DFT results

tetragonal TaMoN (P4/nmm) was studied in the RPA on a reaction (on r²SCAN's orbitals), where its energy given off on taking up solid S by the RPA equals 1.43 eV per S atom.

Within the RPA on a reaction (on r²SCAN's orbitals), orthorhombic HfCuSi (Pnma) is found to have an energy given off on taking up solid S by the RPA of 1.93 eV per S atom.

orthorhombic ZrWMo (Imma) was studied in the RPA on a reaction (on r²SCAN's orbitals), where its energy given off on taking up solid S by the RPA equals 3.35 eV per S atom.